First-principles data

## the reaction HI* → H* + I* on Mo(110) precovered with 1.1 PhMe per nm², 1.75 nm² cell
r2SCAN+rVV10//rev-vdW-DF2 results
remark: the same calculation in rev-vdW-DF2 missed its lab check on clean surfaces' barriers; any barrier to entering the layer is left out
apparent activation energy relative to the gas-phase reactant: -0.90 eV

## reaction Ru(PhEt)(chd)* → Ru(cyclo[C(CH2CH2)CHCHCHCHCH])(chd)* + H* on Ru(10-15) precovered with 5.9 O per nm², 1.69 nm² cell, PhEt: ethylbenzene, chd: 1,3-cyclohexadiene
optB88-vdW//rev-vdW-DF2 results
remark: the same calculation in rev-vdW-DF2 missed its lab check on clean surfaces' barriers; the layer rearranges into a higher form than its reference, and a lower one may exist; the search may have missed a lower arrangement of the layer
apparent activation energy relative to the gas-phase reactant: -2.59 eV

## dissociation of adsorbed RhCl(PF3)2 to adsorbed RhCl(PF3) and PF3 on the Rh(211) surface with CH3 preadsorbed at a coverage of 7.9 nm⁻², slab cell with a surface area of 1.78 nm²
RPBE//rev-vdW-DF2 results
remark: the layer rearranges into a higher form than its reference, and a lower one may exist; the search may have missed a lower arrangement of the layer; only an estimate, as no saddle converged
apparent activation energy relative to the gas-phase reactant: 2.74 eV